alpha-aluminium oxide, (Ca(Al)–Zr(Al)) defect complex, in its lowest form at each charge by DFT (r2SCAN) (remark: not checked against measurements) → charge-state +1 relaxation volume, Fermi level pinned to the valence band edge 23.4 Å^3, relaxation volume in charge state +1 with the Fermi level at the conduction band minimum 31.4 Å^3